cubic boron arsenide (space group F-43m), Ga replacing B at the coherent twin interface with (111) twin plane, a rotation twin, charge 0 by HSE06 on r2SCAN geometries (VASP) (remark: not checked against measurements) -> segregation energy at the site closest to the fault plane (negative = bound) -0.091 eV
Si/Ti-terminated C54-TiSi2(131) surface with one top-plane Ti atom replaced by Br, axes a < b < c, Br relaxes off the site by r2SCAN+rVV10 on rescaled rev-vdW-DF2 geometries (remark: the same calculation in rev-vdW-DF2 missed its lab check on pure metals; metastable, as the impurity lies lower away from the site; reference state: a host atom moved far off its site; reference state: metastable, as a structure with a displaced host atom lies lower) -> ΔE_seg (this site minus the equivalent site at 4.6 Å depth) -5.35 eV
AlN (space group F-43m), Zn on Al's site at the intrinsic stacking fault on (111), charge -1 by HSE06 on r2SCAN geometries (VASP) (remark: not checked against measurements; uncertain by about 0.02 eV from the potential step across the fault) -> dopant segregation energy at the site closest to the fault plane, taken from the side of the polar fault with the lower dopant energy, negative values meaning segregation is favored 0.371 eV, dopant segregation energy at the most favorable site near the fault, taken from the side of the polar fault with the lower dopant energy, negative values meaning segregation is favored -0.013 eV
hexagonal osmium (space group P63/mmc), Pt_Os at the (0001) I2 stacking fault by RPBE on r2SCAN geometries (remark: not checked against measurements; the reference site may not be converged) -> segregation energy at the site closest to the fault plane (negative = bound) -0.451 eV
cubic gold (space group Fm-3m), Te replacing Au at the coherent twin interface with (111) twin plane by PBEsol on rescaled r2SCAN geometries (VASP) (remark: not checked against measurements) -> segregation energy at the site closest to the fault plane (negative = bound) -0.078 eV
As substituting for one Zr atom at a depth of 4.3 Å in Si-terminated ZrSi2(021), axes c < a < b by BEEF-vdW on rescaled rev-vdW-DF2 geometries (remark: the same calculation in rev-vdW-DF2 missed its lab check on pure metals; reference state: metastable, as a structure with a displaced host atom lies lower) -> ΔE_seg (this site minus the equivalent site at 4.6 Å depth) 0.20 eV
Rh substituting for one Si atom at a depth of 1.5 Å in Si-terminated IrSi(011), axes b < a < c by RPBE on rescaled rev-vdW-DF2 geometries (remark: the same calculation in rev-vdW-DF2 missed its lab check on pure metals; a whole plane shifted sideways, so it may depend on the slab's size; reference state: a whole plane shifted sideways, so it may depend on the slab's size) -> ΔE_seg (this site minus the equivalent site at 4.5 Å depth) -0.44 eV
hexagonal silicon carbide (space group P63mc), interstitial copper atom at a (0001) fault with stacking sequence (4,1), 4H polytype, Zhdanov numbers counted towards the Si face, charge +1 by PBEsol on rescaled r2SCAN geometries (VASP) (remark: not checked against measurements; uncertain by about 0.005 eV from the potential step across the fault) -> segregation energy E_fault − E_far for the lowest site near the polar fault's middle, with E_far taken on the side where the guest's energy is lower 0.005 eV
Ti substituting for one Al atom at a depth of 2.9 Å in Al-terminated NiAl(100) by BEEF-vdW on rescaled rev-vdW-DF2 geometries (remark: the same calculation in rev-vdW-DF2 missed its lab check on pure metals) -> ΔE_seg (this site minus the equivalent site at 5.7 Å depth) -0.16 eV